the tetragonal TiV2C(001) surface (space group I4/mmm) was studied in r2SCAN+rVV10, where its surface formation energy equals 2.31 J m⁻².
ZrSnS4 (space group P2/m) was studied in HSE06+D3, where its magnetic moment equals 0.00 μB/atom.
NpGe3 (space group P4/mmm) was studied in r²SCAN, where its enthalpy of formation equals -0.35 eV/atom.
Within r²SCAN, the (110) surface of La2ThGe2 (space group P4/mbm) is found to have a surface formation energy of 1.15 J m⁻².
Within r²SCAN, the (011) surface of Li2PdO2 (space group Immm) is found to have a surface formation energy of 0.65 J m⁻².
Ta3BeB5 (space group Amm2) was studied in r²SCAN, where its magnetic moment equals 0.00 μB/atom.
tetragonal Hg2BeF6 (space group I-42m) was studied in r2SCAN+rVV10, where its calculated direct band gap equals 2.29 eV.
Within r2SCAN+rVV10, monoclinic Na3TbCl6 (space group P21/c) (remark: 4f moments left out) is found to have a magnetic moment of 0.00 μB/atom.